First-principles data

r2SCAN run on SrPbYTaO6 (P42/n) finished: computed E_gap = 3.4 eV
r2SCAN run on Ta6GeBi (P4/nmm) finished: theoretical density = 14.65 g/cm^3, energy relative to competing phases = 67 meV/atom, cohesive energy Ec = 6.84 eV per atom, electronic density of states at the Fermi level N(EF) = 0.60 per eV per atom
r2SCAN run on CuSc3O6 (copper scandium oxide) (Imma) finished: magnetization M = 0.0 μB/atom
r2SCAN run on Sr-W compound SrW3 (P-3m1) finished: E_f = 0.1 eV per atom
PBEsol run on Cs3Eu2Cl9 (cesium europium chloride) (P-3m1) finished: PBEsol energy gap between non-f states at the valency found in the Hubbard-I limit = 4.2 eV
r2SCAN+U run on CrTc2O2F7 (C2/c) finished: cell volume per atom = 13 Å3/atom
HSE06 run on brown phase BaNd2CuO5 (remark: 4f levels left out) finished: computed E_gap = 3.6 eV
r2SCAN run on LaTh3Fe8Ge8 (lanthanum thorium iron germanide) (P4/mmm) finished: maximum magnetic moment on an individual atom = 2.85 Bohr magnetons, μ0M = 0.00 T, absolute value of the spin polarization at EF = 0.00 %, ferromagnetic stabilization energy relative to the lowest competing magnetic order = -5 meV per magnetic atom
r2SCAN run on TiFe4ZnSi2 (titanium iron zinc silicide) (P4/mmm), (100) facet finished: specific surface energy = 2.0 J m-2
r2SCAN+U run on CuZn3Fe8O16 (P-4m2) finished: theoretical density = 5.31 g/cm^3, energy relative to competing phases = 28 meV/atom
r2SCAN+rVV10 run on CoGa2Se3 (cobalt gallium selenide) (R-3m) finished: magnetization M = 0.0 μB/atom
r2SCAN run on LaFe4Si2 (lanthanum iron silicide) (R-3m) (remark: the magnetic order is undecided) finished: magnetization M = 0.4 μB/atom
r2SCAN+DMFT at 600 K with a fixed double counting, paramagnetic run on Y-Fe-Ni compound Y6Fe3Ni (R-3m), double counting: fixed, bands: r2scan, kelvin: 600 finished: band gap of the paramagnetic state from DMFT = 0.0 eV, effective mass enhancement from dynamical mean-field theory = 1.42, Sommerfeld coefficient γ per formula unit from DMFT = 63.1 mJ/(mol K²), largest long-lived local moment of the paramagnet along a single axis from dynamical mean-field theory = 0.73 Bohr magnetons, largest DMFT instantaneous local moment m_inst along the spin quantisation axis = 1.89 Bohr magnetons
r2SCAN run on RuO2 (Pa-3) finished: magnetization M = 0.0 μB/atom
PBEsol run on Ba6Tc5O18 (barium technetium oxide) (R-3m) finished: maximum magnetic moment on an individual atom = 0.91 Bohr magnetons, μ0M = 0.00 T, absolute value of the spin polarization at EF = 16 %
r2SCAN+rVV10 run on TlSe-type thallium indium diselenide finished: energy released on O2 uptake = 3.80 eV per molecule, first-step O2 uptake by mass = 5.0 %